Crystal  Symmetry  Case  Theory  Longest distance from Au to its first shell of neighbours [Å]  Change in volume [%]
Ni4AuIn  C2/m  at 2.5 GPa  DFT (r2SCAN)  2.731  -1.346